First-principles data

PBE gives Ag2ZnI4 (I-4) a theoretical density of 4.99 g cm⁻³, a formation energy with respect to competing phases of 3 meV per atom and an E_coh of 2.05 eV/atom.